Crystal; Space group; System; Method; Remark; Result
SiO2(101) surface (α-cristobalite) bearing 4.9 OH/nm² as single silanols; -; "reaction O-AlMe(OiPr)* + H2O → O-Al(OH)(OiPr)* + CH4 (co-reactant's ligand exchange; following O-H* + AlMe2(OiPr) → O-AlMe(OiPr)* + CH4; the grafted Al is bonded to one O and one OH of the surface), 1.63 nm² cell"; ωB97M-V//r2SCAN+rVV10; not checked against measurements; "adsorption energy before reaction (negative if bound) -0.80 eV; reaction energy (from the separated reactants to the separated products) -1.43 eV; reaction energy (from the separated reactants to the adsorbed products, before desorption) -1.59 eV; desorption energy of the gaseous product 0.17 eV"
CO adsorbed on Si-terminated PtSi(011) (axes b < a < c); -; -; r2SCAN+rVV10//rev-vdW-DF2; the same calculation in rev-vdW-DF2 missed its lab check on binding energies; "harmonic free energy of adsorption at 10 Pa (200 °C) 0.33 eV; harmonic free energy of adsorption at 10 Pa (300 °C) 0.55 eV; harmonic free energy of adsorption at 10 Pa (400 °C) 0.77 eV"
hafnium dioxide (HfO2); Pca2_1; Ta-for-Hf substitution (TaHf), net spin 0 μB at charge +1 and 1 μB at charge 0; HSE06; such energies were too low in their lab check; "vertical emission energy if radiative (electron capture at charge +1) 0.52 eV; vertical photoionization energy (electron release from charge 0) 2.34 eV; vertical emission energy if radiative (hole capture at charge 0) 3.75 eV; vertical photoionization energy (hole release from charge +1) 5.56 eV"
bare Ru(0001) surface; -; S atom (bonded to 2 O, and to Ru of the surface) of intact adsorbed SO2, coverage 0.99 per nm²; r2SCAN ΔSCF on r2SCAN+rVV10 geometries; -; core-level S 2p3/2 binding energy (from the Fermi level, calibrated to one measured line) 164.27 eV
zincblende ZnO with 58.3% Mg cation substitution; -; stress-free, one quasi-random Mg28Zn20O48 cell; HSE06 on r2SCAN+rVV10 geometries; not checked against measurements; energy relative to the wurtzite phase 44.7 meV per formula unit
a-InGaZnO (In:Ga:Zn = 1:1:2); -; "Ga atom (bonded to 4 O; 3.87 Å from the defect) at an O vacancy (charge +2; the missing O was bonded to 1 In, 1 Ga and 2 Zn; nearest metals Zn at 2.4 Å, In at 2.5 Å, Zn at 2.7 Å, Zn at 2.9 Å and Ga at 3.0 Å)"; r²SCAN; "such values missed their lab check; a learned potential made the glass; includes a lasting rearrangement of the glass; the sign means little, as η is near 1"; "quadrupole coupling C_Q of ⁷¹Ga 14.8 MHz; field-gradient asymmetry η 0.95"
amorphous Al2O3 on amorphous SiO2; -; "Si atom (bonded to 3 O at 1.62 to 1.63 Å and 1 Si at 2.31 Å; 1.5 Å from the defect's centre; 1.0 Å into the amorphous SiO2 from the interface) at an O vacancy (charge 0; 1.7 Å into the amorphous SiO2 from the interface) in a stack"; HSE06 ΔSCF; "atoms' shifts narrowly missed their lab check; one small model of the interface; the frozen core made Si's shifts 12% too large in test molecules"; core-level Si 2p binding-energy shift (relative to the same atom without the defect) -0.65 eV
low-density a-InGaZnO4 model with ρ = 5.24 g·cm⁻³; -; "Ga atom (with a share of the trapped electrons; neighbours O at 1.87, 1.87 and 1.93 Å; nearest metal Zn at 2.32 Å; 3.42 Å from the defect) at an O vacancy holding one H (charge -1; as H on metal; the missing O was bonded to 1 In and 2 Zn; nearest metals Zn at 1.9 Å, In at 2.4 Å, Zn at 2.8 Å, Ga at 3.2 Å and Ga at 3.4 Å)"; HSE06 on r2SCAN geometries; "such values missed their lab check; a learned potential made the glass; metals trap two of the electrons, and in HSE06 such forms are almost never as stable as charge +1"; "quadrupole coupling C_Q of ⁷¹Ga -23.4 MHz; field-gradient asymmetry η 0.79"